First-principles data

crystal; case; functional; remark; transition-state energy relative to the separately adsorbed reactants [eV]
the reaction CH2CHCHCH2O* + O* → CH2CHCHCHO* + OH* on Ir(211); -; optB88-vdW//rev-vdW-DF2; the same calculation in rev-vdW-DF2 missed its lab check; 2.29
the reaction CH3C(C)C(C)CHCHCC* + O* → CH2C(C)C(C)CHCHCC* + OH* on Ru(0001); -; optB88-vdW//rev-vdW-DF2; the same calculation in rev-vdW-DF2 missed its lab check; 1.34
the reaction TaCp(CO)4* + H* → Ta(CO)4* + CpH* on Al-terminated Al3Ta(110); -; rev-vdW-DF2; "this method missed its lab check; the surface itself rearranges; only an estimate, as no saddle converged"; 1.92
surface step MoF6* + B* → MoF5* + BF* on the (110) face of molybdenum; -; optB88-vdW//rev-vdW-DF2; "the same calculation in rev-vdW-DF2 missed its lab check; an adsorbed state has a lower form, perhaps behind a barrier; further bonds break past the saddle"; 0.89
the reaction Rh(acac)3* + H* → Rh(acac)2* + Hacac* on Rh(111) precovered with 5.1 H per nm²; 1.57 nm² cell, Hacac: acetylacetone (enol), acac: acetylacetonate; r2SCAN+rVV10//rev-vdW-DF2; "the same calculation in rev-vdW-DF2 missed its lab check on clean surfaces' barriers; the energy of spin polarization is rev-vdW-DF2's; the barrier may be too low, as DFT didn't follow the whole path; DFT didn't follow the whole path; the slab's lower magnetic state isn't used"; 1.69
ε-TaN(10-11) surface reaction Ta(CH3O)3N(ad) + H(ad) → Ta(CH3O)2N(ad) + CH3OH(ad) (N termination); -; rev-vdW-DF2; "this method missed its lab check; the saddle is only one stage's, and another may be higher; DFT didn't follow the whole path"; 2.11
the reaction Co(CH3)Cl* + H* → CoCl* + CH4* on Co(0001); -; rev-vdW-DF2; "this method missed its lab check; the saddle is only one stage's, and another may be higher; DFT didn't follow the whole path"; 0.80
surface step OCHC(O)O* + O* → OC(O)CO* + OH* on the (111) face of copper; -; r2SCAN+rVV10//rev-vdW-DF2; the same calculation in rev-vdW-DF2 missed its lab check; 0.79
reaction Ti(N(CH3)2)2* + H* → Ti(N(CH3)2)* + HN(CH3)2* on Si/Ti-terminated Ti5Si3(0001); -; optB88-vdW//rev-vdW-DF2; "the same calculation in rev-vdW-DF2 missed its lab check; the program warned about an electronic state; the saddle is only one stage's, and another may be higher; DFT didn't follow the whole path"; 2.15
adsorbed WOCl4 + adsorbed H → adsorbed WOCl3 + adsorbed HCl on Si-terminated tetragonal WSi2(112); -; r2SCAN+rVV10//rev-vdW-DF2; "the same calculation in rev-vdW-DF2 missed its lab check; the saddle is only one stage's, and another may be higher; a lower path, on which other bonds change too, may exist; the barrier may be far too high, as the path may not begin at the reactant's lowest pose; DFT didn't follow the whole path"; 2.13
cyclo[C(CHCH3)CHCHCHCH]_ad + O_ad → cyclo[C(CHCH2)CHCHCHCH]_ad + OH_ad on the (111) surface of Ni; -; r2SCAN+rVV10//rev-vdW-DF2; the same calculation in rev-vdW-DF2 missed its lab check; 0.89
step H2O* + Cl* → HCl* + OH* on NiSi2(111) with Si termination; -; rev-vdW-DF2; "this method missed its lab check; a lower minimum lies just before the saddle; the top lies below the separated reactants or products"; 0.15
surface reaction TiI4* + AlCl3* → AlCl3I* + TiI3* on the Al-terminated γ-TiAl(110) surface; -; optB88-vdW//rev-vdW-DF2; "the same calculation in rev-vdW-DF2 missed its lab check; an adsorbed state has a lower form, perhaps behind a barrier; DFT didn't follow the whole path"; 0.12
the reaction MoO(NH2)Cl* + H* → MoO(NH2)* + HCl* on Mo/N-terminated β-Mo2N(001); -; r2SCAN+rVV10//rev-vdW-DF2; "the same calculation in rev-vdW-DF2 missed its lab check; only an estimate, as no saddle converged"; 3.57
the reaction Si2H6* + Br* → SiH3SiH2* + HBr* on Si-terminated C54-TiSi2(111) precovered with 8.8 Br per nm²; 1.36 nm² cell; r2SCAN+rVV10//rev-vdW-DF2; "the same calculation in rev-vdW-DF2 missed its lab check on clean surfaces' barriers; the surface itself rearranges; the layer has a lower arrangement that the search missed; the barrier may be too high, as the path starts above the reactants' lowest state; the layer rearranges into a lower form than its reference; the search may have missed a lower arrangement of the layer; may include a further rebuilding of the surface; the layer is metastable"; 2.16
the reaction RhCl(PF3)2* + SiH3* → Rh(PF3)2* + SiH3Cl* on Si-terminated MnP-type RhSi(011) (axes b < a < c); -; RPBE//rev-vdW-DF2; -; 0.85
surface step CH3CH* + O* → CH2CH* + OH* on the (110) face of tungsten; -; optB88-vdW//rev-vdW-DF2; the same calculation in rev-vdW-DF2 missed its lab check; 1.43
surface reaction ScHBr2(ads) + H(ads) → ScBr2(ads) + H2(ads) on Al/Sc-terminated Al3Sc(111); -; rev-vdW-DF2; "this method missed its lab check; the saddle is only one stage's, and another may be higher; DFT didn't follow the whole path"; 0.86
Al(C2H5)3 + CoCl2 → Al(C2H5)3Cl + CoCl reaction with all species adsorbed on Al/Co-terminated CoAl(110); -; rev-vdW-DF2; "this method missed its lab check; only an estimate, as no saddle converged; the top lies below the separated reactants or products"; -0.01
surface step CH2CO* + O* → CHCO* + OH* on the (111) face of platinum; -; optB88-vdW//rev-vdW-DF2; the same calculation in rev-vdW-DF2 missed its lab check; 1.29
reaction Al(N(CH3)2)* + H* → Al* + HN(CH3)2* on Al-terminated Al3Ti(110); -; optB88-vdW//rev-vdW-DF2; "the same calculation in rev-vdW-DF2 missed its lab check; the saddle is only one stage's, and another may be higher; a lower minimum lies just before the saddle; DFT didn't follow the whole path"; 1.29
the reaction Ru(CH3CH(CH2)CH3)F4* + H* → RuF4* + CH3CH(CH3)CH3* on Al-terminated RuAl(100); -; rev-vdW-DF2; "this method missed its lab check; the saddle is only one stage's, and another may be higher; a much lower path may exist; DFT didn't follow the whole path"; 1.16